Calculated properties

crystal	functional	remark	standard deviation over sites of the lowest single-hop barrier (charge 0, H moves among the metals) [eV]
(2H)_O in low-density a-InGaZnO4 (density 4.75 g/cm³)	r2SCAN	a learned potential made the glass; not checked against measurements	0.33